Computed values

Ta2Nb3In (No. 123) by r2SCAN → energy of formation -0.03 eV per atom